Calculated properties

r2SCAN predicts that TiRuO4 (Cmmm) has a G of 110 GPa and a Young's modulus of 288 GPa.
r2SCAN gives the (2 1 0) surface plane of magnesium rhodium silicide MgRh2Si (Fm-3m) a γ_surf of 1.75 J/m^2.
r2SCAN gives a Br interstitial in platinum(II) oxide (P4_2/mmc) (remark: with the framework broken) a binding energy of an extra bromine atom to the host lattice of -3.81 eV.
DD-r2SCANH with spin-orbit coupling gives In2(N2H6)F8·2H2O (P-1) a calculated electronic band gap of 10.47 eV.
r2SCAN gives the (0 1 0) surface plane of scandium iridium molybdenum oxide Sc15IrMo8O48 (Fmm2) (remark: may be polar) a γ_surf of 0.99 J/m^2.
RPBE predicts that the (0 1 0) surface plane of zirconium titanium germanide ZrTi2Ge (Cmcm) has an E_ads(H) from RPBE of -0.41 eV, an E_ads(N) from RPBE of -0.67 eV and a RPBE adsorption energy difference E_ads(H) − E_ads(N) of 0.256 eV.
r2SCAN gives the calcium nickel silicide CaNi5Si3 (Pnma) a G of 67 GPa and a Young's modulus of 175 GPa.
HSE06 gives In7GaSe20 (Cm) a calculated electronic band gap of 1.71 eV.
r2SCAN predicts that the Ni-Ga compound Ni3Ga (P6_3/mmc) has a bulk modulus B_0 of 201 GPa.
r2SCAN+rVV10 predicts that germanium monoxide (P2_12_12_1) has a magnetic moment of 0.00 μB per atom.
G0W0@r2SCAN (with r2SCAN's spin-orbit coupling added) predicts that ordered Ga0.2Al0.8Sb (Imm2) has a calculated lowest direct energy gap at the G0W0 level including spin–orbit interaction of 1.80 eV and a calculated energy difference between the lowest direct and fundamental quasiparticle gaps (G₀W₀ including spin–orbit coupling) of 0.23 eV.
r2SCAN predicts that the hafnium tin oxide HfSnO4 (P2/c) has a self-trapped hole (STH) binding energy of 0.692 eV and a position of the hole polaron level relative to the valence band edge of 1.89 eV.
an optimally tuned hybrid (PBE-based) predicts that Bi4As2S3 (P-3m1) has a tuned amount of Fock exchange in the short range of 17.4 % and a quadratic spread of the Wannier function used to tune the functional of 6.66 Å².
r2SCAN gives KMgAsO4 (R-3) an elongation of the equilibrium crystal shape of 1, a particle flatness (Wulff model) of 3.012, a largest {hkl} Wulff area fraction of 62 %, a surface energy weighted by Wulff facet area fractions of 0.38 J/m^2, an energy of formation for a particle 5 nanometres in size of -2.096 eV atom⁻¹ and a degree of sphericity of the equilibrium crystal habit of 0.71.
r2SCAN gives Cu4HfTe4 (P-43m) a magnetic moment of 0.00 μB per atom.
r2SCAN gives Hf6In2N (Fm-3m) a bulk modulus B_0 of 135 GPa.